barium aluminum tantalate [Fm-3m, cubic], n-type carriers by HSE06 + SOC => S at carrier concentration 1e+18 cm⁻³ and T = 900 K -754 μV K⁻¹, S at carrier concentration 1e+19 cm⁻³ and T = 900 K -556 μV K⁻¹, S at carrier concentration 1e+20 cm⁻³ and T = 900 K -361 μV K⁻¹, S at carrier concentration 1e+21 cm⁻³ and T = 900 K -182 μV K⁻¹
SrMg2N2 [P-3m1, trigonal], hole transport by HSE06 + SOC => S at carrier concentration 1e+18 cm⁻³ and T = 900 K 829 μV K⁻¹, S at carrier concentration 1e+19 cm⁻³ and T = 900 K 630 μV K⁻¹, S at carrier concentration 1e+20 cm⁻³ and T = 900 K 433 μV K⁻¹, S at carrier concentration 1e+21 cm⁻³ and T = 900 K 242 μV K⁻¹
CaMg2N2 [P-3m1], electrons by HSE06 + SOC => S at carrier concentration 1e+18 cm⁻³ and T = 900 K -497 μV K⁻¹, S at carrier concentration 1e+19 cm⁻³ and T = 900 K -307 μV K⁻¹, S at carrier concentration 1e+20 cm⁻³ and T = 900 K -177 μV K⁻¹
Zr3SiO8 [I-42m, tetragonal], n-type carriers by HSE06 + SOC => S at carrier concentration 1e+18 cm⁻³ and T = 900 K -819 μV K⁻¹, S at carrier concentration 1e+19 cm⁻³ and T = 900 K -621 μV K⁻¹, S at carrier concentration 1e+20 cm⁻³ and T = 900 K -423 μV K⁻¹, S at carrier concentration 1e+21 cm⁻³ and T = 900 K -232 μV K⁻¹